Computed values

compound & space group & functional & remark & result \\
\hline
Sc$_6$MgNi$_2$ intermetallic & Immm & r2SCAN & - & mean Bader charge (Sc) 1.00 e; mean Bader charge (Mg) -1.24 e; mean Bader charge (Ni) -2.39 e \\
Sc2Mo2C3 & C2/m & r2SCAN & metallic, and in good metals electrons carry most of the heat & bulk over shear modulus 1.43; longitudinal sound speed 7.48 km/s; transverse sound speed 4.50 km/s; mean sound speed 4.98 km/s; Debye temperature 631 K; minimum lattice thermal conductivity 1.7 W/(m K) \\
C$_{10}$H$_9$NO$_2$Se & P$\bar{1}$ & r²SCAN+rVV10 & - & electron mass (at 10° from [1−10]) 6.2 m_e; electron mass (at 22° from [111]) 11 m_e; electron mass (at 17° from the normal to the ab plane) 25 m_e \\
Ca2NiCu2 & Immm & r2SCAN & - & mean Bader charge (Ca) 1.29 e; mean Bader charge (Ni) -0.96 e; mean Bader charge (Cu) -0.81 e \\
Pb$_4$O(PO$_4$)$_2$ & P2$_1$/c & r2SCAN & - & mean electron mass 1.00 m_e \\
Sr$_2$Pd$_5$Ag$_5$ intermetallic & Pmmm & r2SCAN & - & interband ε2 (3 eV) 9.1; interband ε2 (5 eV) 3.5 \\
Tl2PbGeBr6 & P21/c & r²SCAN+rVV10 & - & nearest neighbours (Ge–Br) 2.78 Å; nearest neighbours (Pb–Br) 2.99 Å; nearest neighbours (Tl–Br) 3.27 Å \\
Gd$_3$UO$_4$Cl$_4$ & Pmm2 & r²SCAN+U shifted to the HSE06 gap & - & refractive index at long wavelengths 2.01; electronic permittivity 4.04; refractive index at 589 nm 2.06; birefringence at long wavelengths 0.045; birefringence at 589 nm 0.053; onset of direct absorption at 1 per μm 2.70 eV \\
Ca$_6$AgIn$_5$ intermetallic & P2/m & r2SCAN & - & interband ε2 (0.5 eV) 43; interband ε2 (0.75 eV) 21; interband ε2 (1 eV) 13; interband ε2 (1.25 eV) 13; interband ε2 (1.5 eV) 12; interband ε2 (2 eV) 11 \\
titanium nickel silicide TiNi$_{15}$Si$_4$ & P4/mmm & r2SCAN & - & unscreened plasma energy of free electrons 1.82 eV; least unscreened plasma energy over polarisations 1.39 eV; lowest plasmon 19.46 eV; plasmonic quality −ε1/ε2 at 633 nm 0.33; sunlight absorbed by an opaque piece 35 %; daylight through a 10 nm film 17 % \\
kambaldaite (NaNi$_4$(CO$_3$)$_3$(OH)$_3$·3H$_2$O) & - & r²SCAN+U+rVV10 & - & energy of formation -1.34 eV/atom \\
ScMgIr$_2$Ga$_2$ intermetallic & P$\bar{3}$m1 & r2SCAN & - & bulk modulus 120 GPa \\
Cu$_4$Zn$_2$Ga$_3$ intermetallic & C2/m & r2SCAN & - & mean Bader charge (Cu) -0.20 e; mean Bader charge (Zn) 0.13 e; mean Bader charge (Ga) 0.18 e \\
Cs$_2$BaP$_2$O$_7$ & P2$_1$/c & r2SCAN & - & mean Bader basin volume (Cs) 35.2 Å³; mean Bader basin volume (Ba) 25.4 Å³; mean Bader basin volume (P) 2.9 Å³; mean Bader basin volume (O) 17.6 Å³ \\
LaRhGa$_4$ intermetallic & Pmma & r2SCAN & - & interband ε2 (0.5 eV) 18; interband ε2 (0.75 eV) 22; interband ε2 (1 eV) 32; interband ε2 (1.25 eV) 39; interband ε2 (1.5 eV) 39; interband ε2 (2 eV) 35 \\
La$_2$Ni$_2$Zn intermetallic & Immm & r2SCAN & - & elastic constant (C44) 13.0 GPa; elastic constant (C55) 12.0 GPa; elastic constant (C66) 28.6 GPa \\